Computed values

Task: estimate the r2SCAN result for orthorhombic IrPd₅Al₆ (Immm).
Answer: electronic density of states N(EF) with SO coupling 0.36 per eV per atom